{"formula": "amorphous indium gallium zinc oxide with an atomic ratio of In:Ga:Zn = 2:3:1", "case": "O atom (bonded to 1 In, 1 Ga and 2 Zn at 1.85 to 2.19 Å), sample 3, generated by quenching, no defect introduced", "xc": "r2SCAN with semicore states", "remark": "such values missed their lab check; a learned potential made the glass", "nuclear quadrupole coupling constant C_Q of ¹⁷O [MHz]": -2.91}
{"formula": "amorphous indium gallium zinc oxide with an atomic ratio of In:Ga:Zn = 1:4:1", "case": "O atom (bonded to 1 In and 2 Ga at 1.85 to 2.12 Å), sample 3, generated by quenching, no defect introduced", "xc": "r2SCAN with semicore states", "remark": "such values missed their lab check; a learned potential made the glass", "nuclear quadrupole coupling constant C_Q of ¹⁷O [MHz]": 5.61}
{"formula": "gallium zinc oxide (amorphous, 5 Ga per 1 Zn)", "case": "O atom (bonded to 3 Ga at 1.85 to 1.88 Å), sample 6, generated by quenching, no defect introduced", "xc": "r2SCAN with semicore states", "remark": "such values missed their lab check; a learned potential made the glass", "nuclear quadrupole coupling constant C_Q of ¹⁷O [MHz]": 5.86}
{"formula": "gallium zinc oxide (amorphous, 1 Ga per 2 Zn)", "case": "O atom (bonded to 1 Ga and 2 Zn; to 1 Ga and 3 Zn without the defect; 2.89 Å from the defect) at interstitial H (charge +1; as a hydroxyl; nearest metals Zn at 2.4 Å, Zn at 2.5 Å, Zn at 2.6 Å, Zn at 3.2 Å and Zn at 3.2 Å)", "xc": "r2SCAN meta-GGA", "remark": "such values missed their lab check; a learned potential made the glass", "nuclear quadrupole coupling constant C_Q of ¹⁷O [MHz]": 5.69, "η (EFG)": 0.65}
{"formula": "amorphous In-Zn oxide (In:Zn = 1:3)", "case": "O atom (bonded to 2 In and 2 Zn at 1.99 to 2.43 Å), defect-free, quenched sample 5", "xc": "r2SCAN with semicore states", "remark": "such values missed their lab check; a learned potential made the glass", "nuclear quadrupole coupling constant C_Q of ¹⁷O [MHz]": -1.95}
{"formula": "amorphous In-Ga oxide (In:Ga = 2:1)", "case": "O atom (bonded to 1 In and 2 Ga; 3.01 Å from the defect) at an O vacancy holding one H (charge -1; as H on metal; the missing O was bonded to 3 In and 1 Ga; nearest metals In at 1.9 Å, Ga at 2.1 Å, In at 2.1 Å, In at 2.6 Å and In at 3.3 Å)", "xc": "r2SCAN meta-GGA", "remark": "such values missed their lab check; a learned potential made the glass; the structure isn't a minimum in HSE06; it may ionize in a larger cell; metals trap two of the electrons, and in HSE06 such forms are almost never as stable as charge +1", "nuclear quadrupole coupling constant C_Q of ¹⁷O [MHz]": 6.25, "η (EFG)": 0.53}
{"formula": "indium gallium oxide (amorphous, 1 In per 2 Ga)", "case": "O atom (bonded to 2 In and 1 Ga; to 2 In and 2 Ga without the defect; 3.37 Å from the defect) at an O vacancy (charge +2; the missing O was bonded to 3 Ga; nearest metals Ga at 1.9 Å, Ga at 2.1 Å, Ga at 2.4 Å, Ga at 3.1 Å and In at 3.3 Å)", "xc": "r2SCAN meta-GGA", "remark": "such values missed their lab check; a learned potential made the glass", "nuclear quadrupole coupling constant C_Q of ¹⁷O [MHz]": 4.27, "η (EFG)": 0.79}
{"formula": "InGaZnO4 in the amorphous phase", "case": "O atom (bonded to 2 In and 1 Ga; to 2 In and 2 Ga without the defect; 3.11 Å from the defect) at an O vacancy holding one H (charge -1; as H on metal; the missing O was bonded to 1 Ga and 3 Zn; nearest metals Zn at 1.6 Å, Zn at 1.8 Å, Ga at 1.9 Å, Zn at 2.0 Å and In at 3.4 Å)", "xc": "HSE06 on r2SCAN geometries", "remark": "such values missed their lab check; a learned potential made the glass; metals trap two of the electrons, and in HSE06 such forms are almost never as stable as charge +1; the sign means little, as η is near 1", "nuclear quadrupole coupling constant C_Q of ¹⁷O [MHz]": 3.92}
{"formula": "amorphous indium gallium zinc oxide with an atomic ratio of In:Ga:Zn = 1:1:4", "case": "O atom (bonded to 1 In and 3 Zn; 3.74 Å from the defect) at interstitial H (charge -1; as a hydroxyl; nearest metals Zn at 2.3 Å, Zn at 2.5 Å, Zn at 2.5 Å, Zn at 2.6 Å and Zn at 2.9 Å)", "xc": "HSE06 on r2SCAN geometries", "remark": "such values missed their lab check; a learned potential made the glass; metals trap two of the electrons, and in HSE06 such forms are almost never as stable as charge +1; includes a lasting rearrangement of the glass", "nuclear quadrupole coupling constant C_Q of ¹⁷O [MHz]": -2.04}
{"formula": "gallium zinc oxide (amorphous, 1 Ga per 1 Zn)", "case": "O atom (bonded to 1 Ga and 2 Zn; 3.56 Å from the defect) at interstitial H (charge -1; as H on metal; nearest metals Zn at 1.6 Å, Ga at 2.1 Å, Ga at 2.4 Å, Zn at 3.0 Å and Zn at 3.1 Å)", "xc": "LAK on r2SCAN geometries", "remark": "such values missed their lab check; a learned potential made the glass; usually not the lowest form at this charge", "nuclear quadrupole coupling constant C_Q of ¹⁷O [MHz]": 4.81}
{"formula": "gallium zinc oxide (amorphous, 2 Ga per 1 Zn)", "case": "O atom (bonded to 3 Ga and 1 Zn; 3.16 Å from the defect) at an O vacancy (charge 0; the missing O was bonded to 3 Ga; nearest metals Ga at 1.3 Å, Ga at 1.8 Å, Ga at 2.9 Å, Zn at 3.4 Å and Ga at 3.5 Å)", "xc": "r2SCAN meta-GGA", "remark": "such values missed their lab check; a learned potential made the glass; includes a lasting rearrangement of the glass; the sign means little, as η is near 1", "nuclear quadrupole coupling constant C_Q of ¹⁷O [MHz]": -2.63, "η (EFG)": 0.96}
{"formula": "indium gallium oxide (amorphous, 1 In per 5 Ga)", "case": "O atom (bonded to 1 In and 2 Ga; 3.60 Å from the defect) at interstitial H (charge -1; as a hydroxyl; nearest metals Ga at 2.4 Å, Ga at 2.5 Å, In at 2.6 Å, Ga at 3.0 Å and Ga at 3.1 Å)", "xc": "r2SCAN meta-GGA", "remark": "such values missed their lab check; a learned potential made the glass; metals trap two of the electrons, and in HSE06 such forms are almost never as stable as charge +1", "nuclear quadrupole coupling constant C_Q of ¹⁷O [MHz]": 6.13, "η (EFG)": 0.39}